{"formula": "CrFeO7V", "sg": "C2/m, monoclinic", "xc": "r²SCAN+U", "remark": "the magnetic order is undecided", "largest atomic moment [μB]": 3.94, "magnetisation [T]": 0.00, "lead of parallel spins over the best other order [meV per magnetic atom]": -27}
{"formula": "Tl4MnS3", "sg": "P3m1", "xc": "r2SCAN meta-GGA", "magnetic moment [μB per atom]": 0.00}
{"formula": "KNaO", "sg": "P-62m, hexagonal", "xc": "r2SCAN meta-GGA", "formation energy [eV per atom]": -1.20}
{"formula": "Bi2Ta3Te5", "sg": "I-43m, cubic", "xc": "r²SCAN+rVV10", "calculated band gap [eV]": 0.54}
{"formula": "TiRhGa", "sg": "P63/mmc", "xc": "r2SCAN meta-GGA", "volume [Å³ per atom]": 14.5}
{"formula": "Cu2O6TcZn", "sg": "P1, triclinic", "xc": "r²SCAN+rVV10", "largest atomic moment [μB]": 0.59, "magnetisation [T]": 0.11, "size of the spin polarisation at Fermi level [%]": 100}
{"formula": "Co2Ir3Pd3", "sg": "P-3m1, trigonal", "xc": "r2SCAN meta-GGA", "density [g/cm³]": 15.26, "cohesive energy [eV/atom]": 5.37, "states at Fermi level [per eV per atom]": 0.832}
{"formula": "Ac2S2Se", "sg": "Pnma, orthorhombic", "xc": "HSE06 hybrid DFT", "calculated least direct gap [eV]": 1.79}